We ran HSE06 on wurtzite-type Al0.83Sc0.17N containing O at 6.25% of anion sites and charge-balancing cation vacancies at 2.08% of cation sites (single-domain, fully relaxed Al39Sc8N45O3 supercell, one special quasi-random structure) (remark: the same calculation in r2SCAN+rVV10 missed its lab check) and found that its d33 piezoelectric coefficient is 12.9 pm/V, its d31 piezoelectric coefficient is -4.6 pm/V, its d15 piezoelectric coefficient is -2.5 pm/V and its effective piezoelectric coefficient d33,f of a clamped film along c is 8.62 pm/V.
We ran HSE06 on ZnO (wurtzite) (stress-free, single domain) (remark: may be wrong, to judge by measurements) and found that its d33 piezoelectric coefficient is 9.9 pm/V, its d31 piezoelectric coefficient is -4.8 pm/V, its d15 piezoelectric coefficient is -10.2 pm/V and its effective piezoelectric coefficient d33,f of a clamped film along c is 5.30 pm/V.